## amorphous SiO2 with 4.1 OH per nm², reaction O-H* + MoO2Cl2 → O-MoO2Cl* + HCl at a full inhibitor layer of (dimethylamino)dimethyl(3,3,3-trifluoropropyl)silane (bound by SiMe2(C2H4CF3)(NMe2) + H* → SiC5H10F3* + C2H7N; 2.1 per nm²), less one molecule per cell,, 1.45 nm² cell, gas at 10 Pa
transition-state theory on optB88-vdW//r2SCAN+rVV10 results
remark: not checked against measurements; one patch of a glass that a learned potential made; the slab has a lower form; with estimated vibrations
common logarithm of the net per-site reaction rate in s⁻¹ at 250 °C, competition from other reactions ignored: -1.8
common logarithm of the net per-site reaction rate in s⁻¹ at 400 °C, competition from other reactions ignored: -1.8
common logarithm of the net per-site reaction rate in s⁻¹ at 550 °C, competition from other reactions ignored: -1.7